Computed values

compound, space group, case, theory, isomer shift at Sn nuclei (CaSnO3 or SnO2 standard) [mm/s], tin quadrupole splitting Δ [mm/s], EFG Vzz (Sn) [×10²¹ V/m²], Sn quadrupolar asymmetry parameter ηQ
Mg8AgSn2, C2/m, Sn-119 Moessbauer spectrometry, r²SCAN, 1.99, -0.20, 2.28, 0.47
BaSnOS, Pbcm, Sn-119 Moessbauer spectrometry, r2SCAN+rVV10, 2.41, 1.93, -23.2, 0.16
MgSnTe2, R-3m, 119Sn Mössbauer spectrum, r2SCAN+rVV10, 3.72, -0.08, 0.98, 0.00
Ce3CuSnS7, P63, Sn-119 Moessbauer spectrometry, r²SCAN, 1.34, 0.23, -2.74, 0.00